Relaxed structures from a DFT study of interstitial Ca at the Frank partial of interstitial type in Si (Fd-3m)

They can include metastable forms and reference structures, such as a clean host or a free molecule. Learned potentials proposed many of the starting structures, and made any amorphous part.

The defect in the dipole's cell (CaSi624), relaxed in r2SCAN:
625
Lattice="20.0514 -20.3168 -0.0005 20.2121 20.3168 -0.0013 0 0 15.3992" pbc="T T T"
Si 25.356 -12.411 0.023
Si 18.639 -9.771 0.018
Si 20.887 -9.038 0.041
Si 14.148 -6.733 0.036
Si 30.018 4.537 0.029
Si 23.357 5.914 0.05
Si 18.814 9.014 0.032
Si 21.062 9.767 0.002
Si 14.344 12.386 0.028
Si 25.372 -10.071 0.064
Si 27.66 -9.549 0.11
Si 27.654 -7.171 0.132
Si 20.902 -6.695 0.084
Si 29.922 -6.6 0.145
Si 23.178 -6.031 0.107
Si 16.38 -5.886 0.066
Si 16.386 -3.51 0.119
Si 11.807 -2.795 0.117
Si 18.661 -2.744 0.136
Si 21.053 2.738 0.143
Si 23.342 3.513 0.15
Si 16.464 3.599 0.144
Si 16.511 5.973 0.099
Si 9.784 6.548 0.135
Si 18.792 6.662 0.072
Si 12.051 7.127 0.122
Si 12.048 9.505 0.108
Si 14.332 10.043 0.061
Si 29.933 -4.213 0.207
Si 23.201 -3.67 0.152
Si 25.483 -3.015 0.186
Si 18.704 -0.372 0.199
Si 20.974 0.361 0.212
Si 14.175 2.891 0.171
Si 9.76 4.155 0.179
Si 14.179 0.474 0.283
Si 25.39 -0.648 0.356
Si 11.917 -0.289 0.426
Si 27.598 4.212 0.505
Si 27.549 0.116 0.838
Si 8.294 -1.33 1.469
Si 31.309 1.347 1.488
Si 6.006 -1.133 1.593
Si 33.612 1.153 1.623
Si 33.711 -1.112 1.691
Si 5.945 1.127 1.652
Si 3.832 1.951 1.739
Si 37.794 1.977 1.748
Si 26.875 6.23 1.662
Si 22.079 18.348 1.73
Si 19.73 -19.151 1.758
Si 17.548 -15.998 1.847
Si 6.391 -4.752 1.833
Si 8.51 -3.622 1.836
Si 35.824 -1.946 1.751
Si 26.922 2.38 1.842
Si 28.933 7.395 1.844
Si 22.131 16.007 1.828
Si 19.93 19.154 1.753
Si 24.112 -16.068 1.873
Si 19.745 -15.211 1.86
Si 26.443 -13.264 1.948
Si 13.082 -13.183 1.868
Si 19.747 -12.881 1.9
Si 15.266 -12.222 1.891
Si 21.983 -12.161 1.923
Si 15.269 -9.864 1.924
Si 10.851 -9.497 1.88
Si 17.497 -9.027 1.948
Si 10.877 -7.138 1.879
Si 33.33 -4.753 1.919
Si 35.62 -4.251 1.876
Si 31.166 3.677 1.856
Si 6.359 4.73 1.901
Si 33.297 4.801 1.855
Si 22.215 9.027 1.928
Si 28.932 9.728 1.87
Si 24.434 9.912 1.901
Si 17.714 12.147 1.917
Si 24.442 12.266 1.876
Si 19.948 12.877 1.889
Si 26.627 13.241 1.853
Si 19.938 15.21 1.851
Si 28.745 -10.462 2.039
Si 22.003 -9.829 1.965
Si 24.281 -9.214 1.993
Si 24.297 -6.856 2.032
Si 17.507 -6.669 1.991
Si 12.995 -5.997 1.968
Si 19.766 -5.915 2.014
Si 12.976 -3.572 2.034
Si 24.5 2.543 2.017
Si 19.938 5.883 1.998
Si 13.12 6.197 2.05
Si 22.203 6.66 1.967
Si 15.401 6.817 2.021
Si 8.698 7.478 2.046
Si 15.422 9.18 1.987
Si 17.698 9.811 1.955
Si 10.963 10.417 2.038
Si 13.256 13.238 1.956
Si 31.007 -7.525 2.056
Si 26.581 -6.255 2.066
Si 26.608 -3.859 2.114
Si 19.785 -3.559 2.06
Si 22.064 -2.862 2.083
Si 15.235 -2.729 2.053
Si 17.571 0.418 2.134
Si 17.608 2.792 2.073
Si 10.797 3.151 2.138
Si 19.899 3.518 2.056
Si 13.078 3.793 2.086
Si 28.901 -3.273 2.2
Si 22.032 -0.501 2.158
Si 15.307 -0.337 2.182
Si 24.272 0.192 2.233
Si 10.878 0.718 2.427
Si 28.792 -0.906 2.611
Si 8.823 -0.064 3.333
Si 30.824 0.062 3.368
Si 5.028 -1.921 3.541
Si 32.512 -1.597 3.607
Si 2.871 -1.158 3.644
Si 7.146 1.596 3.571
Si 34.609 1.94 3.568
Si 20.744 -18.348 3.686
Si 5.184 -4.209 3.749
Si 36.827 -1.146 3.674
Si 2.832 1.153 3.664
Si 36.77 1.168 3.655
Si 25.665 6.666 3.736
Si 18.915 18.351 3.681
Si 20.82 -16.007 3.781
Si 23.04 -15.273 3.801
Si 16.451 -15.228 3.776
Si 23.074 -12.962 3.845
Si 16.424 -12.905 3.812
Si 18.639 -12.107 3.83
Si 11.96 -10.208 3.81
Si 7.583 -7.68 3.787
Si 9.717 -6.518 3.797
Si 9.734 -4.133 3.786
Si 32.241 -3.891 3.839
Si 7.445 3.877 3.823
Si 29.915 4.152 3.789
Si 34.49 4.235 3.771
Si 23.399 5.848 3.847
Si 29.98 6.567 3.767
Si 32.111 7.742 3.786
Si 25.638 9.112 3.768
Si 27.755 10.275 3.8
Si 21.064 12.105 3.815
Si 23.271 12.927 3.794
Si 16.619 12.951 3.84
Si 23.229 15.248 3.759
Si 16.641 15.266 3.802
Si 18.856 16.007 3.772
Si 25.356 -12.412 3.875
Si 25.372 -10.072 3.916
Si 18.643 -9.767 3.87
Si 14.118 -9.149 3.852
Si 20.893 -9.029 3.894
Si 14.135 -6.758 3.892
Si 20.914 -6.681 3.936
Si 16.368 -5.899 3.92
Si 23.382 3.458 3.93
Si 16.513 5.972 3.948
Si 18.795 6.66 3.918
Si 18.816 9.012 3.88
Si 21.065 9.761 3.851
Si 14.331 10.042 3.912
Si 14.343 12.385 3.88
Si 27.659 -9.552 3.963
Si 27.656 -7.176 3.988
Si 29.928 -6.617 4.011
Si 23.194 -6.007 3.962
Si 23.228 -3.636 4.008
Si 16.378 -3.521 3.974
Si 25.519 -2.948 4.05
Si 11.804 -2.8 3.97
Si 18.653 -2.754 3.989
Si 27.944 2.599 3.997
Si 21.073 2.716 3.965
Si 14.175 2.889 4.02
Si 16.463 3.597 3.993
Si 9.76 4.155 4.029
Si 9.784 6.548 3.985
Si 12.05 7.126 3.972
Si 12.048 9.505 3.959
Si 29.942 -4.237 4.086
Si 18.689 -0.382 4.06
Si 20.956 0.346 4.071
Si 14.178 0.472 4.134
Si 25.499 -0.539 4.178
Si 11.916 -0.291 4.277
Si 27.791 0.148 4.446
Si 8.293 -1.332 5.319
Si 6.006 -1.131 5.442
Si 31.348 1.343 5.358
Si 33.721 -1.119 5.529
Si 5.944 1.129 5.502
Si 33.639 1.144 5.477
Si 19.721 -19.15 5.604
Si 35.831 -1.952 5.6
Si 3.831 1.952 5.59
Si 37.784 1.977 5.59
Si 22.074 18.354 5.578
Si 19.924 19.157 5.602
Si 24.112 -16.067 5.723
Si 17.543 -15.998 5.696
Si 19.741 -15.211 5.71
Si 13.066 -13.196 5.709
Si 15.252 -12.225 5.735
Si 10.81 -9.554 5.73
Si 10.867 -7.179 5.729
Si 6.39 -4.757 5.682
Si 35.622 -4.255 5.727
Si 8.508 -3.624 5.687
Si 31.154 3.65 5.695
Si 33.274 4.791 5.697
Si 26.756 5.978 5.734
Si 28.84 7.21 5.707
Si 28.903 9.592 5.715
Si 24.467 9.84 5.705
Si 24.458 12.217 5.696
Si 19.946 12.877 5.735
Si 26.624 13.235 5.702
Si 19.936 15.21 5.699
Si 22.126 16.015 5.672
Si 26.444 -13.265 5.798
Si 19.748 -12.88 5.75
Si 21.985 -12.159 5.773
Si 15.269 -9.867 5.773
Si 22.007 -9.826 5.816
Si 24.284 -9.208 5.843
Si 17.498 -9.022 5.798
Si 17.516 -6.661 5.84
Si 12.981 -6.015 5.818
Si 33.328 -4.745 5.765
Si 6.359 4.73 5.752
Si 19.956 5.874 5.831
Si 22.235 6.631 5.783
Si 22.231 9 5.76
Si 15.422 9.179 5.836
Si 17.697 9.81 5.802
Si 17.713 12.146 5.765
Si 13.256 13.244 5.806
Si 28.747 -10.463 5.891
Si 31.011 -7.532 5.918
Si 24.305 -6.848 5.884
Si 26.587 -6.241 5.917
Si 19.778 -5.897 5.864
Si 12.972 -3.584 5.885
Si 19.806 -3.536 5.909
Si 22.093 -2.816 5.934
Si 15.229 -2.734 5.905
Si 24.474 2.695 5.903
Si 17.616 2.79 5.915
Si 19.914 3.51 5.887
Si 26.731 3.531 5.854
Si 13.079 3.791 5.935
Si 13.121 6.193 5.898
Si 15.401 6.816 5.869
Si 8.699 7.478 5.896
Si 10.965 10.412 5.894
Si 26.619 -3.839 5.967
Si 22.112 -0.442 5.996
Si 15.301 -0.341 6.035
Si 17.564 0.415 5.988
Si 10.797 3.151 5.988
Si 28.902 -3.224 6.05
Si 24.378 0.304 6.062
Si 10.878 0.718 6.276
Si 28.818 -0.812 6.414
Si 8.822 -0.062 7.181
Si 30.857 0.064 7.232
Si 5.025 -1.918 7.387
Si 7.146 1.597 7.42
Si 34.624 1.94 7.42
Si 20.736 -18.348 7.534
Si 32.532 -1.597 7.456
Si 2.869 -1.155 7.492
Si 36.826 -1.147 7.524
Si 2.825 1.155 7.513
Si 36.78 1.168 7.508
Si 18.914 18.35 7.533
Si 20.818 -16.007 7.63
Si 16.442 -15.228 7.624
Si 9.715 -6.524 7.64
Si 5.18 -4.205 7.592
Si 9.737 -4.139 7.631
Si 34.48 4.234 7.614
Si 29.986 6.562 7.631
Si 32.11 7.737 7.634
Si 27.754 10.254 7.636
Si 27.802 12.62 7.624
Si 23.275 12.914 7.61
Si 23.23 15.239 7.589
Si 18.857 16.006 7.621
Si 23.038 -15.273 7.651
Si 23.078 -12.961 7.694
Si 16.42 -12.904 7.655
Si 25.359 -12.409 7.724
Si 18.636 -12.105 7.676
Si 11.956 -10.216 7.655
Si 18.646 -9.764 7.718
Si 14.113 -9.151 7.697
Si 20.896 -9.023 7.742
Si 14.136 -6.76 7.738
Si 32.244 -3.887 7.691
Si 7.446 3.877 7.672
Si 29.939 4.17 7.651
Si 23.351 5.886 7.736
Si 25.583 6.757 7.653
Si 18.819 9.008 7.722
Si 25.608 9.16 7.652
Si 21.071 9.752 7.683
Si 21.066 12.097 7.654
Si 14.344 12.387 7.728
Si 16.621 12.948 7.69
Si 16.643 15.263 7.651
Si 25.375 -10.069 7.765
Si 27.662 -9.546 7.812
Si 27.659 -7.167 7.837
Si 20.92 -6.673 7.785
Si 23.2 -5.993 7.811
Si 16.37 -5.897 7.768
Si 16.383 -3.519 7.821
Si 11.803 -2.8 7.818
Si 18.659 -2.747 7.837
Si 21.047 2.731 7.829
Si 27.893 2.793 7.844
Si 23.325 3.506 7.813
Si 16.47 3.597 7.838
Si 16.517 5.971 7.791
Si 9.785 6.546 7.835
Si 18.802 6.656 7.755
Si 12.053 7.12 7.821
Si 12.052 9.495 7.808
Si 14.332 10.042 7.76
Si 29.927 -6.597 7.859
Si 29.939 -4.204 7.934
Si 23.239 -3.619 7.857
Si 25.526 -2.918 7.896
Si 18.708 -0.376 7.902
Si 20.982 0.36 7.909
Si 14.179 2.89 7.868
Si 9.761 4.154 7.878
Si 25.51 -0.499 8.022
Si 14.176 0.473 7.986
Si 11.916 -0.292 8.127
Si 27.764 0.27 8.221
Si 8.294 -1.329 9.165
Si 31.366 1.35 9.215
Si 6.006 -1.131 9.29
Si 5.942 1.129 9.349
Si 33.653 1.145 9.328
Si 33.724 -1.118 9.386
Si 3.829 1.951 9.438
Si 37.785 1.977 9.445
Si 22.077 18.348 9.423
Si 19.723 -19.151 9.457
Si 17.539 -15.997 9.543
Si 6.39 -4.751 9.521
Si 8.508 -3.621 9.529
Si 35.832 -1.953 9.453
Si 24.438 12.268 9.541
Si 26.622 13.242 9.533
Si 19.939 15.206 9.545
Si 22.129 16.007 9.511
Si 19.928 19.155 9.451
Si 24.112 -16.069 9.572
Si 19.739 -15.21 9.559
Si 26.444 -13.266 9.647
Si 13.072 -13.192 9.555
Si 19.752 -12.879 9.594
Si 15.258 -12.222 9.582
Si 21.988 -12.156 9.62
Si 15.271 -9.864 9.618
Si 10.811 -9.545 9.574
Si 17.501 -9.019 9.644
Si 10.869 -7.173 9.573
Si 33.33 -4.745 9.615
Si 35.624 -4.256 9.576
Si 31.165 3.654 9.555
Si 6.359 4.729 9.601
Si 33.28 4.795 9.552
Si 26.727 6.062 9.607
Si 28.838 7.236 9.556
Si 22.211 9.026 9.618
Si 28.903 9.611 9.563
Si 17.701 9.807 9.648
Si 24.426 9.916 9.55
Si 17.716 12.143 9.613
Si 19.95 12.872 9.579
Si 28.748 -10.466 9.737
Si 22.011 -9.822 9.663
Si 24.288 -9.201 9.691
Si 24.309 -6.839 9.731
Si 17.519 -6.657 9.688
Si 12.983 -6.011 9.663
Si 19.781 -5.892 9.712
Si 12.975 -3.581 9.731
Si 19.898 3.521 9.749
Si 26.696 3.628 9.748
Si 19.931 5.885 9.691
Si 13.124 6.194 9.748
Si 22.191 6.66 9.653
Si 15.406 6.815 9.716
Si 8.699 7.476 9.745
Si 15.426 9.178 9.683
Si 10.967 10.407 9.735
Si 13.256 13.243 9.654
Si 31.012 -7.539 9.754
Si 26.591 -6.228 9.764
Si 26.62 -3.82 9.812
Si 19.811 -3.529 9.757
Si 22.097 -2.806 9.783
Si 15.232 -2.731 9.751
Si 22.117 -0.43 9.845
Si 17.575 0.418 9.833
Si 24.462 2.724 9.761
Si 17.609 2.793 9.77
Si 10.799 3.151 9.837
Si 13.082 3.792 9.784
Si 28.896 -3.175 9.89
Si 15.309 -0.339 9.882
Si 24.379 0.328 9.911
Si 10.877 0.719 10.125
Si 28.79 -0.722 10.246
Si 8.821 -0.062 11.029
Si 30.848 0.08 11.083
Si 5.028 -1.919 11.236
Si 32.517 -1.595 11.305
Si 2.869 -1.162 11.341
Si 7.144 1.596 11.269
Si 34.62 1.944 11.277
Si 20.741 -18.349 11.385
Si 5.184 -4.207 11.438
Si 36.833 -1.147 11.373
Si 2.828 1.15 11.363
Si 36.779 1.168 11.364
Si 23.225 15.257 11.442
Si 18.92 18.348 11.383
Si 20.819 -16.008 11.477
Si 23.039 -15.273 11.499
Si 16.447 -15.226 11.476
Si 23.075 -12.962 11.542
Si 16.434 -12.902 11.497
Si 18.647 -12.103 11.522
Si 11.968 -10.192 11.498
Si 14.124 -9.138 11.543
Si 7.585 -7.662 11.465
Si 9.717 -6.508 11.481
Si 9.735 -4.127 11.476
Si 32.239 -3.889 11.538
Si 7.446 3.877 11.522
Si 29.951 4.229 11.504
Si 34.483 4.238 11.468
Si 30.003 6.616 11.477
Si 25.527 6.889 11.457
Si 32.131 7.765 11.478
Si 25.576 9.259 11.48
Si 21.06 9.764 11.544
Si 27.745 10.301 11.469
Si 21.061 12.108 11.509
Si 16.624 12.947 11.539
Si 23.264 12.94 11.464
Si 16.647 15.263 11.501
Si 18.862 16.003 11.469
Si 25.357 -12.411 11.572
Si 25.375 -10.071 11.612
Si 18.649 -9.762 11.564
Si 20.898 -9.022 11.59
Si 14.141 -6.75 11.584
Si 20.92 -6.672 11.633
Si 16.374 -5.891 11.615
Si 23.337 5.917 11.587
Si 16.511 5.973 11.647
Si 18.791 6.662 11.617
Si 18.812 9.013 11.578
Si 14.335 10.04 11.608
Si 14.346 12.384 11.575
Si 27.662 -9.55 11.657
Si 27.659 -7.173 11.678
Si 29.927 -6.605 11.685
Si 23.199 -5.994 11.659
Si 23.234 -3.619 11.706
Si 16.386 -3.513 11.669
Si 25.52 -2.923 11.747
Si 11.805 -2.796 11.663
Si 18.662 -2.742 11.685
Si 21.048 2.742 11.685
Si 14.177 2.891 11.72
Si 23.325 3.529 11.674
Si 16.465 3.599 11.692
Si 9.761 4.154 11.727
Si 9.786 6.547 11.684
Si 12.053 7.124 11.671
Si 12.051 9.502 11.658
Si 29.934 -4.219 11.753
Si 18.713 -0.371 11.752
Si 20.988 0.369 11.762
Si 14.178 0.474 11.832
Si 27.851 2.942 11.753
Si 25.475 -0.503 11.881
Si 11.917 -0.289 11.974
Si 27.714 0.255 12.106
Si 8.293 -1.327 13.016
Si 6.005 -1.132 13.141
Si 31.379 1.35 13.077
Si 33.721 -1.116 13.228
Si 5.944 1.127 13.2
Si 33.667 1.154 13.2
Si 19.727 -19.152 13.307
Si 35.833 -1.95 13.299
Si 3.831 1.95 13.288
Si 37.791 1.977 13.296
Si 22.079 18.348 13.279
Si 19.93 19.153 13.303
Si 24.112 -16.069 13.421
Si 17.547 -15.997 13.392
Si 19.745 -15.211 13.407
Si 13.106 -13.165 13.389
Si 19.748 -12.881 13.447
Si 15.287 -12.212 13.424
Si 10.826 -9.514 13.416
Si 10.87 -7.149 13.418
Si 6.39 -4.744 13.374
Si 35.623 -4.254 13.423
Si 8.51 -3.618 13.38
Si 31.166 3.727 13.424
Si 33.309 4.82 13.418
Si 26.671 6.286 13.387
Si 28.853 7.327 13.384
Si 28.902 9.683 13.396
Si 24.412 9.955 13.405
Si 24.43 12.297 13.394
Si 19.949 12.877 13.436
Si 26.623 13.252 13.387
Si 19.939 15.21 13.399
Si 22.132 16.006 13.373
Si 26.444 -13.265 13.497
Si 21.984 -12.16 13.47
Si 15.281 -9.853 13.463
Si 22.006 -9.827 13.512
Si 24.283 -9.211 13.538
Si 17.508 -9.015 13.492
Si 17.521 -6.653 13.535
Si 12.989 -6.001 13.511
Si 33.332 -4.753 13.456
Si 6.359 4.73 13.45
Si 19.933 5.887 13.547
Si 22.196 6.665 13.519
Si 22.209 9.034 13.475
Si 15.423 9.18 13.536
Si 17.698 9.81 13.504
Si 17.715 12.147 13.467
Si 13.257 13.237 13.5
Si 28.746 -10.462 13.587
Si 31.007 -7.524 13.6
Si 24.302 -6.852 13.577
Si 26.587 -6.248 13.605
Si 19.782 -5.89 13.56
Si 12.975 -3.574 13.579
Si 19.811 -3.525 13.605
Si 22.098 -2.804 13.633
Si 15.234 -2.728 13.6
Si 17.61 2.794 13.622
Si 24.471 2.763 13.629
Si 19.901 3.522 13.607
Si 13.079 3.792 13.635
Si 26.609 3.927 13.648
Si 13.121 6.196 13.6
Si 15.402 6.817 13.57
Si 8.699 7.478 13.594
Si 10.964 10.418 13.586
Si 26.616 -3.851 13.651
Si 28.899 -3.223 13.71
Si 22.123 -0.419 13.701
Si 15.307 -0.337 13.729
Si 17.571 0.419 13.68
Si 10.797 3.151 13.687
Si 24.395 0.334 13.788
Si 10.878 0.718 13.975
Si 28.67 -0.842 14.238
Ca 28.827 2.04 14.466
Si 8.823 -0.063 14.881
Si 30.841 -0.023 14.924
Si 5.029 -1.921 15.089
Si 7.146 1.596 15.12
Si 34.634 1.948 15.143
Si 20.743 -18.349 15.235
Si 32.548 -1.635 15.152
Si 2.872 -1.161 15.194
Si 36.829 -1.148 15.225
Si 2.831 1.151 15.214
Si 36.789 1.166 15.214
Si 18.917 18.349 15.233
Si 20.82 -16.007 15.329
Si 23.04 -15.273 15.349
Si 16.46 -15.224 15.325
Si 11.994 -10.129 15.347
Si 7.586 -7.651 15.322
Si 9.722 -6.504 15.337
Si 5.186 -4.21 15.296
Si 9.735 -4.123 15.33
Si 34.502 4.24 15.328
Si 30.096 6.843 15.301
Si 25.518 6.971 15.31
Si 32.229 7.852 15.32
Si 25.565 9.318 15.338
Si 27.757 10.315 15.333
Si 23.273 12.927 15.339
Si 23.229 15.247 15.306
Si 18.859 16.005 15.322
Si 23.074 -12.962 15.393
Si 16.424 -12.903 15.358
Si 18.638 -12.109 15.377
Si 14.149 -9.114 15.393
Si 32.244 -3.918 15.386
Si 7.445 3.877 15.372
Si 21.063 12.109 15.365
Si 16.621 12.951 15.39
Si 16.643 15.267 15.352
